First-principles data

HSE06 (relaxed in HSE06) gives amorphous indium zinc oxide (1:1 In:Zn) with one O replaced by Cl (site-averaged, Fermi level at the conduction band minimum (n-type limit), ½Cl2 and ½O2 references) (remark: a learned potential made the glass; not checked against measurements; the sites that gave a value needn't be typical; some sites trap no further electrons; some of its traps are shallow in r2SCAN, and may ionise in a larger cell) a formation energy (charge -1) of 3.23 eV.